## NdAuAl [Pnma]
r²SCAN results
bare plasma frequency ωpl: 3.12 eV
square root of the mean-square Fermi velocity: 3.35 ×10⁵ m/s
λ × ρ0: 18.4 ×10⁻¹⁶ Ω m²
plasma frequency along the direction where it is lowest: 2.69 eV
ħω_p (max): 3.78 eV
ρ0λ along the best axis: 12.5 ×10⁻¹⁶ Ω m²

## trigonal BaScPuO6 [P-31c]
r²SCAN+U results
net magnetization: 0.078 T